amorphous oxide of In and Ga in the atomic ratio 1:5, pristine by LAK ΔSCF on r²SCAN geometries (remark: such values missed their lab check; a learned potential made the glass) → change in the mean O 1s − In 3d binding-energy difference relative to crystalline In2O3, highest of 8 quenched samples 0.44 eV, 1σ spread of the change in the mean binding energy difference (O 1s − In 3d) across 8 quenched samples 0.11 eV
amorphous oxide of In and Ga in the atomic ratio 3:1, defect-free, melt-quenched sample 6 by HSE06 ΔSCF on r²SCAN geometries (remark: such values missed their lab check; a learned potential made the glass) → Δ[E_B(O 1s) − E_B(In 3d)] (mean binding energies, relative to crystalline In2O3) -0.06 eV, Δ(ΔBE) vs. crystalline β-Ga2O3 (mean O 1s BE minus mean Ga 2p BE) -0.50 eV